Calculations on Hf2Ti2Pd (I4/mmm) (compare: mixture) with PBEsol against the same mixture relaxed again yield a ΔE vs. competing-phase mixture (PBEsol) of 38 meV per atom.
With PBEsol against the same mixture relaxed again, we obtain for As4 Cd1 Cu3 (I-42m) (compare: mixture) a ΔE vs. competing-phase mixture (PBEsol) of 290 meV per atom.
Calculations on ordered Ta0.5Nb0.5Os4 (C2) (compare: mixture) with PBEsol against the same mixture relaxed again yield a ΔE vs. competing-phase mixture (PBEsol) of 4 meV per atom.
Calculations on C5 Hf1 W4 (R3m) (compare: mixture) with PBEsol against the same mixture relaxed again yield a ΔE vs. competing-phase mixture (PBEsol) of 90 meV per atom.
With PBEsol against the same mixture relaxed again, we obtain for Al1 Co1 Fe7 Sn1 (R3m) (compare: mixture) a ΔE vs. competing-phase mixture (PBEsol) of 20 meV per atom.
With PBEsol against the same mixture relaxed again, we obtain for Ag1 F4 N1 O1 (P21/c) (compare: mixture) a ΔE vs. competing-phase mixture (PBEsol) of -36 meV per atom.
Calculations on Ba3 C1 S1 (P-1) (compare: mixture) with PBEsol against the same mixture relaxed again yield a ΔE vs. competing-phase mixture (PBEsol) of 46 meV per atom.
Calculations on HfIr12In3B2 (P-4m2) (compare: mixture) with PBEsol against the same mixture relaxed again yield a ΔE vs. competing-phase mixture (PBEsol) of 24 meV per atom.